Computed values

formula  space group  method  result
Ba3Mg2In3  Cmcm  r2SCAN  mass density 4.73 g/cc; E_hull (compound itself excluded from the hull) 38 meV atom⁻¹; E_coh per atom 2.53 eV/atom; electronic DOS g(EF) 0.73 per eV per atom
Ca1 Ir5 Si3  P2₁/m  r2SCAN  mass density 13.17 g/cc; E_hull (compound itself excluded from the hull) 42 meV atom⁻¹; E_coh per atom 6.53 eV/atom; electronic DOS g(EF) 0.32 per eV per atom
Ca1 Co5 Mn2  P6₃/mmc  r2SCAN  mass density 6.55 g/cc; E_hull (compound itself excluded from the hull) 210 meV atom⁻¹; E_coh per atom 3.92 eV/atom; electronic DOS g(EF) 0.62 per eV per atom
Mn6 O12 Te1  R3̄  r2SCAN  mass density 5.50 g/cc; E_hull (compound itself excluded from the hull) 72 meV atom⁻¹; E_coh per atom 4.76 eV/atom
O3 Rb1 Sb1  P3̄1c  r2SCAN  mass density 5.09 g/cc; E_hull (compound itself excluded from the hull) -46 meV atom⁻¹; E_coh per atom 4.10 eV/atom
Ba5 O10 Ru2  P6₃/mmc  r2SCAN  mass density 6.31 g/cc; E_hull (compound itself excluded from the hull) 9 meV atom⁻¹; E_coh per atom 5.36 eV/atom
Ba4 Ir2 Na1 O12 Y1  R3̄m  r2SCAN  mass density 7.10 g/cc; E_hull (compound itself excluded from the hull) -43 meV atom⁻¹; E_coh per atom 5.42 eV/atom
B1 Ni3 W2  P6₃/mmc  r2SCAN  mass density 13.74 g/cc; E_hull (compound itself excluded from the hull) 210 meV atom⁻¹; E_coh per atom 6.03 eV/atom; electronic DOS g(EF) 0.83 per eV per atom
Ni3 Yb1  R3̄m  r2SCAN  mass density 10.46 g/cc; E_hull (compound itself excluded from the hull) -7 meV atom⁻¹; E_coh per atom 4.27 eV/atom; electronic DOS g(EF) 1.64 per eV per atom
Na7 Nb1 O6  P2₁3  r2SCAN  mass density 2.84 g/cc; E_hull (compound itself excluded from the hull) 59 meV atom⁻¹; E_coh per atom 4.13 eV/atom
Ca1 Mn1 N3 Ti1  C2/m  r2SCAN+U  mass density 4.34 g/cc; E_hull (compound itself excluded from the hull) 9 meV atom⁻¹
Ag3 Bi3 Ni1 Sc1  Amm2  r2SCAN+rVV10  mass density 9.72 g/cc; E_hull (compound itself excluded from the hull) 41 meV atom⁻¹; E_coh per atom 3.51 eV/atom; electronic DOS g(EF) 0.20 per eV per atom